ZrNi5Pt3 (Imm2) was studied in SevenNet-0 (machine-learned potential), where its shear modulus (Hill average) equals 56.22 GPa, its Young's modulus (Hill average) equals 155.0 GPa, its highest zone-centre vibration of the computed cell equals 217.7 cm⁻¹, its energy of mixing from ZrPt8 and ZrNi8 in the I4/mmm structure equals -48.99 meV/atom, its Poisson's ratio (Hill average) equals 0.379 and its longitudinal speed of sound in a polycrystal equals 4.690 km/s.
Within MACE-MPA-0 (machine-learned potential), Mg2RhCoSb2 (magnesium rhodium cobalt antimonide) (Ibam) is found to have a shear modulus (Hill average) of 26.15 GPa, a Young's modulus (Hill average) of 69.96 GPa, a Poisson's ratio (Hill average) of 0.338, a longitudinal speed of sound in a polycrystal of 4.013 km/s, a transverse speed of sound in a polycrystal of 1.988 km/s and an elastic Debye temperature of 249.0 K.
Ba2AuN (barium gold nitride) (R3m) was studied in SevenNet-l3i5 (machine-learned potential), where its shear modulus (Hill average) equals 15.17 GPa, its Young's modulus (Hill average) equals 40.07 GPa, its elastic constant C11 equals 54.60 GPa, its elastic constant C12 equals 31.02 GPa, its elastic constant C13 equals 24.26 GPa and its elastic constant C33 equals 66.46 GPa.
L12 Pd3Cu was studied in PET-OMAD-S (machine-learned potential), where its shear modulus (Hill average) equals 48.31 GPa, its Young's modulus (Hill average) equals 133.0 GPa, its elastic constant C11 equals 212.3 GPa, its elastic constant C12 equals 163.8 GPa, its elastic constant C44 equals 76.39 GPa and its Poisson's ratio (Hill average) equals 0.377.
Within PET-OMat-S (machine-learned potential), Bi1 Sb3 Sc5 Te1 (Cmcm) is found to have a shear modulus (Hill average) of 31.29 GPa, a Young's modulus (Hill average) of 80.35 GPa, a highest zone-centre vibration of the computed cell of 204.4 cm⁻¹, an energy of mixing from Sc5Bi4Te and Sc5Sb4Te in the I4/mmm structure of 1.834 meV/atom, a Poisson's ratio (Hill average) of 0.284 and a longitudinal speed of sound in a polycrystal of 4.181 km/s.
Within EAM (force field), Co3Ni2Cu5 intermetallic (P3m1) is found to have a shear modulus (Hill average) of 59.23 GPa, a Young's modulus (Hill average) of 156.3 GPa, an elastic constant C11 of 244.1 GPa, an elastic constant C12 of 123.6 GPa, an elastic constant C13 of 75.46 GPa and an elastic constant C33 of 264.8 GPa.
Within DFT-LDA, HgPb3Te4 (Pm-3m) is found to have a shear modulus (Hill average) of 23.02 GPa, a Young's modulus (Hill average) of 60.45 GPa, a highest zone-centre vibration of the computed cell of 110.4 cm⁻¹, a transverse speed of sound in a polycrystal of 1.607 km/s and an elastic Debye temperature of 170.3 K.
Ba5SrSO5 (Cm) was studied in SevenNet-0 (machine-learned potential), where its shear modulus (Hill average) equals 24.99 GPa, its Young's modulus (Hill average) equals 64.17 GPa, its highest zone-centre vibration of the computed cell equals 339.4 cm⁻¹, its energy of mixing from Ba5SrO6 and Ba5SrS6 in the C2/m structure equals 54.39 meV/atom, its Poisson's ratio (Hill average) equals 0.284 and its longitudinal speed of sound in a polycrystal equals 3.957 km/s.
ScInGaCrO6 (R3) was studied in GGA-PBEsol, where its shear modulus (Hill average) equals 81.94 GPa, its Young's modulus (Hill average) equals 216.0 GPa, its elastic constant C11 equals 324.8 GPa, its elastic constant C12 equals 166.3 GPa, its elastic constant C13 equals 133.6 GPa and its elastic constant C33 equals 275.2 GPa.
Zr4TiC5 (zirconium titanium carbide) (I4/mmm) was studied in PET-OMat-S (machine-learned potential), where its shear modulus (Hill average) equals 156.9 GPa, its Young's modulus (Hill average) equals 379.1 GPa, its elastic constant C11 equals 422.4 GPa, its elastic constant C12 equals 123.8 GPa, its elastic constant C13 equals 100.6 GPa and its elastic constant C33 equals 453.0 GPa.
Within PET-OMAD-S (machine-learned potential), Al1 As3 In4 P2 (Cm) is found to have a shear modulus (Hill average) of 28.87 GPa, a Young's modulus (Hill average) of 74.74 GPa, a Poisson's ratio (Hill average) of 0.294, a Vickers hardness (empirical estimate) of 4.359 GPa, a longitudinal speed of sound in a polycrystal of 4.473 km/s and a transverse speed of sound in a polycrystal of 2.414 km/s.
Al3 As2 Ga1 In2 P4 (C2) was studied in PET-OMAD-S (machine-learned potential), where its shear modulus (Hill average) equals 34.22 GPa, its Young's modulus (Hill average) equals 88.48 GPa, its highest zone-centre vibration of the computed cell equals 405.3 cm⁻¹, its energy of mixing from InAl2P2As and InGa2P2As in the Imm2 structure equals 3.533 meV/atom, its Poisson's ratio (Hill average) equals 0.293 and its Vickers hardness (empirical estimate) equals 5.168 GPa.
Within PET-OMat-S+D3(BJ) (machine-learned potential), Br1 Cl3 I4 Zr4 (P1) is found to have a shear modulus (Hill average) of 15.61 GPa, a Young's modulus (Hill average) of 39.49 GPa, a highest zone-centre vibration of the computed cell of 296.9 cm⁻¹, an energy of mixing from ZrICl and ZrIBr in the Cm structure of 0.812 meV/atom and a Poisson's ratio (Hill average) of 0.265.
Within SevenNet-0 (machine-learned potential), Mn3Cu4Ge2 (manganese copper germanide) (P-62m) is found to have a shear modulus (Hill average) of 37.80 GPa, a Young's modulus (Hill average) of 99.54 GPa, an elastic constant C11 of 139.4 GPa, an elastic constant C12 of 70.26 GPa, an elastic constant C13 of 65.39 GPa and an elastic constant C33 of 134.1 GPa.
Within PET-OMat-S (machine-learned potential), Rh3Co7 intermetallic (P-6m2) is found to have a shear modulus (Hill average) of 104.2 GPa, a Young's modulus (Hill average) of 262.5 GPa, an elastic constant C11 of 334.6 GPa, an elastic constant C12 of 116.3 GPa, an elastic constant C13 of 95.23 GPa and an elastic constant C33 of 355.2 GPa.
Within MACE-MPA-0 (machine-learned potential), Pb3SrO4 (lead strontium oxide) (Cmmm) is found to have a shear modulus (Hill average) of 37.31 GPa, a Young's modulus (Hill average) of 98.20 GPa, a highest zone-centre vibration of the computed cell of 373.2 cm⁻¹, a Poisson's ratio (Hill average) of 0.316, a longitudinal speed of sound in a polycrystal of 3.971 km/s and a transverse speed of sound in a polycrystal of 2.060 km/s.